[r2SCAN+SOC] Hf4Cu4Ge2Si2Bi3Sb [Fmm2, no. 42] (remark: doubtful: it includes the strain energy of another functional's geometry): mixing energy relative to Hf2Cu2GeSiSb2 and Hf2Cu2GeSiBi2 in the P-4m2 structure = 2.102 meV atom⁻¹